## BaTi3O7 in C2/c
r2SCAN results
magnetic moment: 0.00 μB/atom

## Si2Te2SeS in No. 5
r²SCAN+rVV10 results
formation energy: -0.31 eV/atom

## Cd2TeSe in No. 115
HSE06 results
computed least direct gap: 1.31 eV
computed band gap with spin-orbit coupling: 1.07 eV
density: 5.59 g/cm³
energy above competing phases: 16 meV/atom

## C54 NbSi2 in No. 70
r2SCAN results
magnetic moment: 0.00 μB/atom

## Cu2Ga2W3MoO16 in No. 7
HSE06 results
volume: 11.0 Å³/atom

## Li2CuNbS4 in No. 111
r2SCAN results
density: 2.46 g/cm³
energy above competing phases: 32 meV/atom
cohesive energy: 4.26 eV/atom

## RhPd2Au3Be4 in No. 38
SCAN results
density: 12.73 g/cm³
states at Fermi level: 0.20 per eV per atom

## Ru3B in No. 182
r2SCAN results
formation energy: 0.17 eV/atom

## La10C2O3N5 in C2/m, (001) surface
r²SCAN+rVV10 results
work function: 2.63 eV

## SnIrI5 in No. 4, (001) slab
r2SCAN results
surface energy: 0.03 J/m2

## Bi13O20 in No. 195, (221) slab
r2SCAN results
surface energy: 0.53 J/m2

## CaPbSe2 in No. 123
r²SCAN+rVV10 results
volume: 27.6 Å³/atom

## Cu3ZnGa2Si5AsP12 in No. 82
r2SCAN results
volume: 18.5 Å³/atom

## Se6S in No. 5
G0W0 with spin-orbit coupling results
computed band gap: 2.21 eV

## HfTi2Sn3B2O9N2 in No. 149, (0001) slab
r2SCAN results
surface energy: 0.03 J/m2

## CuI in No. 164
r²SCAN+D4 results
shear modulus: 11 GPa
Young's modulus: 28 GPa